Task: estimate the rev-vdW-DF2 result for the band of the symmetric N-H stretch of weakly hydrogen-bonded NH2 bonded to Si (3 modes per cell) at the reacting site after the step N-H* + SiMe3(NMe2) → N-SiMe2(NMe2)* + CH4 on β-Si3N4(0001) with 6.0 NH2 and 6.0 NH per nm² (1.5 nm² cell) (remark: such values missed their lab check in r2SCAN+rVV10; the product may have lower forms).
Answer: intensity-weighted ⟨ν̃_harm⟩ 3380 1/cm

Q: What does ωB97M-V//ωB97X-D3(BJ) give for gaseous IrF(NH2)⁺ (triplet, cation of: amidofluoroiridium) (remark: the singlet is spin-contaminated, so the true gap is probably about twice this)?
A: The ΔE_elec(singlet − triplet) is 0.24 eV.

Q: What does r2SCAN give for a Co substitutional on Ga in wurtzite GaN (total spin moment of 5 μB in the +1 charge state and 4 μB in the 0 charge state) (remark: such values missed their lab check)?
A: The FWHM at 0 K of the luminescence from electron capture by a centre of charge +1 is 0.37 eV.

Q: What does RPBE//rev-vdW-DF2 give for the reaction Ni(acac)2* → Ni(CH3C(O)CHC(CH2)O)(acac)* + H* on Ni/Si-terminated NiSi(111) precovered with 2.6 Si per nm² (1.54 nm² cell, acac: acetylacetonate) (remark: it binds differently on the clean surface)?
A: The coverage-induced shift of the transition-state energy from its clean-surface value, both relative to the gas phase is 1.26 eV.

Task: estimate the r2SCAN on r2SCAN+rVV10 geometries result for a Hf atom (in Cl2HHfO; bonded to O and 2 Cl, and to 2 O of the surface) of the adsorbed product of the step O-HfCl3* + H2O → O-HfCl2(OH)* + HCl (earlier: HfCl4 binds at O-H and loses Cl as HCl) on hydroxylated α-cristobalite SiO2(101) (single silanols, 4.9 OH/nm²) (0.61 nm⁻² coverage) (remark: the product may have lower forms).
Answer: ground-state partial charge on Hf from Bader analysis 2.52 e, final-state partial charge on Hf from Bader analysis, including the charge of the core hole 2.62 e and adsorbate Bader electron gain in the core-hole state (overstates charge transfer) 0.32

Q: What does LAK on r2SCAN geometries give for a Ga atom (bonded to 5 O; 3.06 Å from the defect) at an O vacancy holding one H (charge +1; as H on metal; the missing O was bonded to 3 Ga; nearest metals Ga at 1.8 Å, Ga at 2.0 Å, Ga at 2.2 Å, Ga at 3.1 Å and Zn at 3.1 Å) in amorphous indium gallium zinc oxide with an atomic ratio of In:Ga:Zn = 1:4:1 (remark: such values missed their lab check; a learned potential made the glass)?
A: The gallium-71 quadrupolar coupling C_Q is -19.5 MHz.

Task: estimate the B3LYP-D4/C-PCM result for the first transition state in the aqueous cleavage of the Si-Ge bond of Si(GeH3)(OH)2-GeH3 (a cluster model of SiGe) by F⁻ with NH4⁺ (3 further explicit waters, etchant at 1 mol/L, its parts already together, associative path; at this point: Si-F forms).
Answer: silicon–germanium separation along the bond to the leaving group 2.438 Å, imag. freq. (abs. value) 120 1/cm, silicon–fluorine separation along the forming bond 2.098 Å and attack angle relative to the bond to the leaving group 176 degrees

Task: estimate the optB88-vdW//rev-vdW-DF2 result for a layer of adsorbed SiCl on Si-terminated ZrSi2(021) (lattice parameters c < a < b) (0.92 nm² surface supercell) (remark: not checked against measurements).
Answer: average formation energy ΔE_form per adsorbed species at 8.7 adsorbates/nm², with gaseous SiH4, HCl and H2 as references -1.10 eV and average formation energy ΔE_form per adsorbed species at 9.8 adsorbates/nm², with gaseous SiH4, HCl and H2 as references -1.03 eV